First-principles data

formula & symmetry & case & theory & ionization potential [eV] \\
\hline
Al2BAs3 & Imm2 & (100) surface, 11.2 Å film & HSE06 & 5.6 \\
CuKS(001) surface & Pnma & 15.5 Å film & PBEsol & 3.7 \\
CdZn2O3 & I-4m2 & (100) surface, 9.9 Å film & PBEsol & 5.8 \\
BaAg2HfSe4 & I222 & (001) surface, 4.2 Å film & HSE06 & 6.2 \\
GaHgSbTe(11$\bar{2}$0) surface & R3m & 11.1 Å film & r2SCAN & 5.0 \\
Ga2TeSe & Pnma & sheet, 2 layers & r2SCAN+D3(BJ) & 5.4 \\
beta-CdO$_{4}$U(010) surface & - & 7.1 Å film & PBEsol & 6.8 \\
SiSn(001) surface & P4$_{3}$22 & 7.4 Å film, hydrogen-capped & r2SCAN & 5.4 \\